Formula, Symmetry, System, Functional, Remark, Result
the reaction WCl6* + B* → WCl5* + BCl* on W(110), -, -, rev-vdW-DF2, this method puts whole depositions too far uphill, reaction energy at infinite separation of the adsorbed species -3.40 eV
perovskite compound SrSnO₃, -, "(001) epilayer, 0% equibiaxial strain, Pnma, pseudocubic axes chosen so that a ≤ b", PBEsol on r²SCAN+rVV10 geometries, not checked against measurements, mean Born dynamical charge of strontium in the a direction 2.54 e; average Z*_bb(Sr) 2.50 e; mean Z*_cc(Sr) 2.54 e; mean Born dynamical charge of tin in the a direction 4.28 e; average Z*_bb(Sn) 4.29 e; mean Z*_cc(Sn) 4.28 e
bare (0001) face of cobalt, -, "reaction MoCp2H2 → MoH(C5H5)2* + H* (MoCp2H2 = bis(cyclopentadienyl)dihydridomolybdenum), surface cell area 0.84 nm²", rev-vdW-DF2//r²SCAN+rVV10, r2SCAN+rVV10 missed its lab check on barriers, E_TS relative to the separated reactants -1.71 eV
amorphous-phase InGaZnO₄, -, "O atom (of a hydroxyl; neighbours Zn at 2.00 Å (which has 4 O), Zn at 2.03 Å (4 O), Zn at 2.04 Å (4 O); H at 0.978 Å; 0.98 Å from the defect) at interstitial H (charge +1; as a hydroxyl; nearest metals Zn at 2.3 Å, Zn at 2.6 Å, Zn at 2.6 Å, Zn at 2.7 Å and Ga at 2.8 Å), convolved with a 1 eV broadening function, energies calibrated on the observed peak of ZnO", r²SCAN with a full core hole, not checked against measurements; a learned potential made the glass, cross section at the 1st of 2 maxima in the O K-edge NEXAFS spectrum 1.53 Mb; σ_abs at O K-edge peak 2 of 2 0.38 Mb
(001) facet of CuCl₂, -, "reaction Cu(C2H5)* + Cl* + C2H6(g) → Cu(C2H5)2* + HCl(g) at a top Cu atom (originally bonded to 4 Cl), 1.67 nm² supercell", HSE06-D3(BJ)//r²SCAN+rVV10, "not checked against measurements; a lower magnetic state may exist; a state may be metastable; an electron also moves, which the equation doesn't show; its electronic state is in doubt", ΔE_rxn for the ligand-uptake step 1.70 eV
"AlCl3 adsorbed on hydroxylated monoclinic ZrO2(001), with 7.5 bridging OH per nm²", -, "coverage 0.93 per nm², intact", r²SCAN+rVV10, -, "shortest Cl(adsorbate)-Zr(surface) bond length 2.67 Å; shortest Al(adsorbate)-O(surface) bond length 1.90 Å; shortest H-bond distance r(H···Cl), surface O-H donor 2.24 Å; maximum change in Al–Cl bond length upon adsorption 0.367 Å"
(0001) face of ruthenium with 25% of its hcp hollows filled by oxygen in a 2×2 superstructure, -, "surface Ru atom (bonded to 9 Ru, and to Cl of the adsorbate; 1.2 Å below the adsorbate-free surface's top heavy atom; one of 2 alike) beside intact adsorbed MoO2Cl2, adsorption density 0.99 nm⁻²", RPBE ΔSCF on r²SCAN+rVV10 geometries, "its lab check passed, but had no case like this; at best metastable, as a reacted form is lower", "Ru 3d5/2 core-level binding energy (CLBE, Fermi-level reference, aligned to one measured peak) 279.73 eV; Ru 3d5/2 binding energy shift relative to the substrate peak -0.27 eV"
the gas-phase reaction HfCl → Hf + Cl, -, -, ωB97M(2)//PBE0-D3(BJ), not checked against measurements; spin-orbit coupling is treated only roughly, reaction enthalpy for bond cleavage at 298 K 472.8 kJ mol⁻¹
a-SiO₂ slab with 4.1 surface OH per nm², -, "reaction O-H* + Si3H8 → O-SiH(SiH3)2* + H2, surface cell area 1.45 nm²", optB88-vdW//r²SCAN+rVV10, r2SCAN+rVV10 missed its lab check on barriers; one patch of a glass that a learned potential made; the slab has a lower form, energy barrier with respect to the adsorbed state 1.69 eV; E_TS relative to the separated reactants 0.79 eV
"hydroxylated α-Al2O3(0001), with 15.3 bridging OH per nm²", -, "band of the O-H stretch of weakly hydrogen-bonded OH bonded to two Al (mixed with the O-H stretch of hydrogen-bonded OH bonded to two Al; one mode per cell) at the reacting site after the step O-H* + SiMe3Cl → O-SiMe3* + HCl, 1.4 nm² cell", DFT-PBEsol, not checked against measurements; the product may have lower forms, infrared band strength per cell for out-of-plane polarisation 59 km/mol
θ-CuGa2, P4/mmm, r2SCAN structure, DFT-PBEsol, -, "ρ₀λ product along a (constant mean free path approximation) 8.80 ×10⁻¹⁶ Ω m²; ρ₀λ product along c (constant mean free path approximation) 11.9 ×10⁻¹⁶ Ω m²; resistivity scaling figure of merit ρλ (constant-λ approximation, from orientation-averaged σ) 9.64 ×10⁻¹⁶ Ω m²"
adsorbate-free Ir (111) facet, -, "surface Ir atom (bonded to H and 9 Ir, and to Ge of the adsorbate; 0.1 Å above the adsorbate-free surface's top heavy atom; one of 3 alike) beside reacted GeH4 (split into GeH (on Ir) and 3 × H (on Ir)), adsorption density 0.98 nm⁻²", PBEsol ΔSCF on r²SCAN+rVV10 geometries, "its lab check passed, but had no case like this; other products may be lower", "Ir 4f7/2 core-level binding energy (CLBE, Fermi-level reference, aligned to one measured peak) 60.48 eV; Ir 4f7/2 binding energy shift relative to the substrate peak -0.33 eV"
MoOCl₃ on Mo(321), -, -, optB88-vdW//rev-vdW-DF2, "the same calculation in rev-vdW-DF2 missed its lab check on binding energies; some starts fell apart, so it may be short-lived", harmonic Gibbs free energy of adsorption at 10 Pa and 200 °C -4.82 eV; harmonic Gibbs free energy of adsorption at 10 Pa and 300 °C -4.51 eV; harmonic Gibbs free energy of adsorption at 10 Pa and 400 °C -4.21 eV
Si2N2O, Cmc21, "O on N's site, charge -2, spin 1/2, about C1 symmetry, nucleus: O with 3 Si at 1.75 to 1.88 Å, part of the defect, 1.78 Å from the atom with the most spin", DFT-HSE06, this charge is never the stable one, oxygen-17 hyperfine interaction tensor eigenvalue closest to zero 3.75 MHz; intermediate-magnitude principal value of the ¹⁷O hyperfine tensor 6.51 MHz; principal component of A(¹⁷O) with the largest absolute value -24.0 MHz; core-polarization contribution to the ¹⁷O isotropic hyperfine coupling constant 7.72 MHz
RuAl, "Pm3̄m, no. 221", "[001]-oriented step edge on the (110) face, vicinal (320), terrace width = 10.5 Å, step height = 1 layer, unreconstructed, minimum-energy edge termination (PBEsol, midpoint μ), CN_min = 8 (Al), Al excess vs bulk + terraces = 0.5 atoms/period", r²SCAN+rVV10 on rescaled PBEsol geometries, this method missed its lab check; the unreconstructed terrace may be unstable against steps, step formation energy per period at chemical potentials midway between the elemental limits -307 meV; E_step per unit length (μ midway between the pure-element limits) -103.0 meV/Å; step energy per repeat unit under Ru-rich conditions (Δμ_Ru = 0 relative to elemental Ru) 43 meV; step energy per repeat unit under Al-rich conditions (Δμ_Al = 0 relative to elemental Al) -657 meV
"amorphous Si₃N₄, surface groups: 4.3 NH₂/nm² + 4.3 NH/nm²", -, "H2O adsorbed on a full inhibitor layer of acetylacetone (enol) (bound by Hacac + NH2* → C5H7O2* + NH3; 3.4 per nm²), surface cell area 1.16 nm²", HSE06-D3(BJ)//r²SCAN+rVV10, r2SCAN+rVV10 missed its lab check on layers' densities and losses; one patch of a glass that a learned potential made; the slab has a lower form, non-dissociative adsorption energy (negative if bound) -0.37 eV
CuAl₂, "I4/mcm, no. 140", chromium at the copper position (Cr(Cu)), PBEsol on r²SCAN geometries, not checked against measurements, dissolution energy of Cr with elemental bulk Cr and Cu as reference states 1.12 eV
reaction SiH2I2* → SiHI2* + H* on Si-terminated ZrSi2(021) (axes c < a < b), -, -, RPBE//rev-vdW-DF2, not checked against measurements, reaction energy at infinite separation of the adsorbed species -1.29 eV
gas-phase reaction BH2(OtBu) → BH + tBuOH, -, -, transition-state theory on r²SCAN-D4//PBE0-D3(BJ), not checked against measurements; the saddle lies below the separated products; the program warned about an electronic state, "log10 of the first-order rate coefficient at the high-pressure limit, in s⁻¹, at 200 °C -38.9; log10 of the first-order rate coefficient at the high-pressure limit, in s⁻¹, at 300 °C -29.0; log10 of the first-order rate coefficient at the high-pressure limit, in s⁻¹, at 400 °C -22.1"
gas-phase dissociation GaMe2(CH2Ph) → GaMe(CH2Ph) + CH3, -, -, r²SCAN-D4//ωB97X-D3(BJ), not checked against measurements, BDE(0 K) 2.92 eV
HfF4(100), -, "ligand transfer F* + Hhfac → hfac* + HF, which hands hfac to a top Hf atom (originally bonded to 6 F), 1.52 nm² cell", HSE06-D3(BJ)//r²SCAN+rVV10, r2SCAN+rVV10 missed its lab check on barriers, "reaction barrier with respect to the adsorbed reactant 0.62 eV; transition state energy with respect to the separated reactants -0.63 eV; activation energy of the reverse reaction, measured from the adsorbed products 0.36 eV; largest cumulative energy rise from any state to a later one on the reaction and desorption pathway 0.63 eV"
a-Ta₂O₅ with 4.7 surface OH sites per nm², -, "band of the bend of OH bonded to Ta (the 2nd highest in wavenumber of 3 such; 2 modes per cell), 1.3 nm² surface cell", rev-vdW-DF2, "such values missed their lab check in r2SCAN+rVV10; one small patch, and a learned potential made the glass", intensity-weighted harmonic frequency ΣI_iω_i/ΣI_i 589 cm-1
"a 5-atom Rh cluster on bare TiN(111), ending in Ti", -, "lowest form found, unreacted with the surface", RPBE, "the same calculation in r2SCAN+rVV10 missed its lab check; a larger cell may hold a lower, longer shape; the slab's magnetism may be an artefact", "energy per metal atom referenced to the bulk phase of the metal -0.85 eV; energy released per atom on forming the adsorbed cluster from free gas-phase atoms (positive if exothermic) 5.84 eV; E_frag (3 + 2 atoms, fragments adsorbed) 0.18 eV"
polar orthorhombic (Pca21) Hf0.5Zr0.5O2 with uncompensated vacancies on 1.56% of the O sites, -, "stress-free, one quasi-random Hf16Zr16O63 cell, single domain, axis 1 the long one and 3 along the polarization as counted from fluorite", DFT-HSE06, not checked against measurements, piezoelectric stress coefficient e33 -1.48 C/m²; piezoelectric stress coefficient e31 -1.81 C/m²; piezoelectric stress coefficient e32 -1.56 C/m²; piezoelectric stress coefficient e15 -0.29 C/m²; piezoelectric stress coefficient e24 0.59 C/m²
gaseous Co(MeCp)H⁻, -, anion of: hydrido(methylcyclopentadienyl)cobalt, ωB97M-V//ωB97X-D3(BJ), -, spin multiplicity of the ground state 3
baddeleyite-type HfO₂, -, "arsenic at the oxygen position (As(O)), at the O site with 3 Hf neighbors (average distance 2.08 Å), spin moment 0 μB in the +5 charge state and 1 μB in the +4 charge state, with the +4 charge state in a metastable structure", DD-r²SCAN, it has rearranged away from the named sites; one charge is never the lowest (negative U); the host also self-traps holes; such values missed their lab check, "PL FWHM (0 K, hole capture, initial charge +4) 0.48 eV"
AlBr₃(CO) → AlBr₃ + CO (gas phase), -, -, B2GP-PLYP-D3(BJ)//ωB97X-D3(BJ), not checked against measurements, BDE(0 K) 0.48 eV
hexagonal ZnO (P63mc) in which Nb substitutes for 2.08% of the Zn (dopant concentration 8.8×10²⁰ cm⁻³), -, "periodic array of neutral dopants, at the undoped r2SCAN lattice, site symmetry m, no spin-orbit coupling", DFT-r2SCAN, "not checked against measurements; another form is close in energy, and other methods may prefer it; one dopant per cell can't show mixed charge states", number of free electrons per dopant atom 2
the aqueous cleavage of the Ge-O bond of Ge(OH)3-OH by H2O2 (keeping its O-O bond), -, "3 further explicit waters, etchant at 1 mol/L, associative path", LC-ωPBE-D3(BJ)/SMD//B3LYP-D4, "this method missed its lab check; in ωB97M-V/SMD it lies below a neighboring minimum, so is no barrier from that side", "TS2 free energy referenced to the free reactants (H-transfer step, T = 25 °C) 51.8 kJ mol⁻¹"
an O vacancy near the interface of amorphous HfO2 on amorphous InGaZn4O7, -, "2.7 Å into the amorphous InGaZn4O7 from interface 1, at a site bonded to 1 Ga + 3 Zn, Fermi level at the VBM of amorphous InGaZn4O7, against O2 molecules", DFT-r2SCAN, one site in one model; includes a wider rearrangement of the stack; not converged with the cell's size; a lower structure may be missing; not checked against measurements, "ΔE_f, charge state +2 0.22 eV"
clean NiAl(110), -, "Cl atom (in C2H6ClSi; bonded to Si, and to Al of the surface) of reacted SiMe2Cl2 (split into C2H6ClSi (on Al and Ni) and Cl (on Al and Ni)), adsorption density 1.08 nm⁻²", r²SCAN ΔSCF on r²SCAN+rVV10 geometries, not checked against measurements; other products may be lower, "core-level Cl 2p3/2 binding-energy shift (relative to Cl bonded to Si in gaseous SiMe2Cl2, after adding the adsorbate-free surface's work function) -1.85 eV; initial-state part of the Cl 2p3/2 shift (relative to Cl bonded to Si in gaseous SiMe2Cl2, after adding the adsorbate-free surface's work function) 0.83 eV; final-state (screening) part of the Cl 2p3/2 shift (relative to Cl bonded to Si in gaseous SiMe2Cl2, after adding the adsorbate-free surface's work function) -2.68 eV"
Mo(NH₃)Cl* → Mo(NH₂)Cl* + H* on the Mo/N-terminated β-Mo₂N(001) surface, -, -, rev-vdW-DF2, this method puts whole depositions too far uphill; the program warned about an electronic state, reaction energy at infinite separation of the adsorbed species -1.02 eV